reaction 1/3 [CuI]3(g) → Cu(s) + 1/2 I2(g) | r2SCAN+rVV10//rev-vdW-DF2 (remark: this method missed its lab check, putting depositions too far uphill) | ZPE-uncorrected reaction energy (electronic energies only): 0.06 eV | Gibbs free energy of reaction at 200 °C and 1 bar partial pressure of each gas: 0.04 eV | Gibbs free energy of reaction at 300 °C and 1 bar partial pressure of each gas: 0.04 eV | Gibbs free energy of reaction at 400 °C and 1 bar partial pressure of each gas: 0.04 eV
the gas-phase dissociative electron attachment e⁻ + TiF(NH2) → Ti(NH2)⁻ + F | PBE0-D3(BJ)//ωB97X-D3(BJ) (remark: not checked against measurements) | E_th (thermochemical, 0 K): 5.77 eV